Simulation summary

## bare Ru(0001), surface Ru atom (bonded to 9 Ru, and to Ga of the adsorbate; level with the adsorbate-free surface's top heavy atom; one of 3 alike) beside reacted GaMe3 (split into CH3Ga (on Ru) and 2 × CH3 (on Ru)), coverage 0.99 per nm²
r2SCAN ΔSCF on r2SCAN+rVV10 geometries results
remark: its lab check passed, but had no case like this; other products may be lower
Ru 3d5/2 binding energy (referenced to the Fermi level, calibrated to one measured line): 279.61 eV
Ru 3d5/2 chemical shift referenced to the substrate's own Ru 3d5/2 line: -0.38 eV
Ru 3d5/2 XPS shift due to initial-state effects, measured from the substrate's own peak: -0.35 eV
final-state (screening) contribution to the Ru 3d5/2 binding energy shift from the substrate line: -0.03 eV